Computed values

V2MnPd6 (space group C2/m, #12) | r2SCAN | a-axis length: 8.556 Å | b-axis lattice constant: 3.885 Å | lattice constant c: 8.205 Å | ρ_calc: 10.02 g/cc | ⟨dNN⟩: 2.625 Å | β (conventional cell): 104.8 deg
Co2PdNi3 (space group C2/m, #12) | PET-OMat-S (machine-learned potential) | bulk modulus: 163 GPa
monoclinic nickel tungstate, Se at the O position (SeO) (next to 1 Ni and 2 W), 1 out of 16 | PBEsol+DMFT (remark: not the ground state) | maximum PM-phase persistent d-shell moment: 1.873 μB | maximum equal-time d-shell moment: 1.913 μB
V4Cr2Mn3 (space group P-3m1, #164) | PET-OMat-S (machine-learned potential) | atomic volume: 11.9 A^3/atom
MoCu2Ru2Ni3 (space group Pmm2) | r2SCAN | bulk modulus: 233 GPa
ScNi6Ge4 (space group P-6m2, #187), In at the Ge position (InGe) (9-fold site), 1 out of 12 | PET-MAD-S 1.6 (machine-learned potential) | energy of substitution: 1.53 eV
BeHgS2(010) surface (space group Pmn21, #31), d_slab = 7.6 Å | TM | calculated direct band gap: 1.599 eV
WMn2Si(110) surface (space group Fm-3m, #225), d_slab = 8.1 Å | PBEsol | specific surface energy: 3.02 J/m²
YPt2Pd3 (space group R-3m), (0001) surface, 7.0 Å film | HSE06 | calculated Eg: 0.00 eV
ordered Cd0.8Zn0.2S0.8Te0.2(100) surface (space group I-4m2, #119), d_slab = 4.1 Å | BEEF-vdW | calculated Eg: 1.36 eV
CaRu2GeAs(100) surface (space group I4mm, #107), d_slab = 6.3 Å | r2SCAN | work function Φ: 4.23 eV
breathing pyrochlore CuGaCr4S8, neutral Cr monovacancy (VCr), supercell size: 28 atoms | r2SCAN (remark: not the ground state) | net spin magnetisation per cell: 18 μB | maximum local spin moment: 2.867 μB